the gas-phase reaction Ru(C6H6) + Si(OH)4 → RuH(OSi(OH)3)(C6H6), second reactant: a molecular model of a silanol, in a model with no Si-H; surface modeled: silica; ωB97X-D3(BJ) (remark: the new group bends back onto the metal, which a surface may not allow); Ru-O Mayer bond order (new bond in the product) 0.50